DFT results

- tricalcium uranate (Ca3UO6) (R-3): HSE06 hybrid DFT theoretical widest gap near the Fermi level 4.180 eV, theoretical gap between filled and empty levels 4.180 eV